Q: What does HSE06 give for monoclinic Hg₂Ba₂NaCsSe₂S₂F₂ (space group C2/m, no. 12)?
A: The calculated minimum direct band gap is 1.93 eV.

Q: What does r2SCAN give for trigonal Al₂ThSi₂ (space group P3̄m1, no. 164)?
A: The volume per atom is 21 Å^3/atom.

Q: What does r2SCAN give for the (20-21) surface of LaSc7Au8Ge8 (space group P3m1)?
A: The surface energy σ is 1.2 J/m2.

Q: What does r2SCAN+rVV10 give for cubic TaAg₃Se₄ (space group P4̄3m, no. 215)?
A: The K_0 is 24 GPa.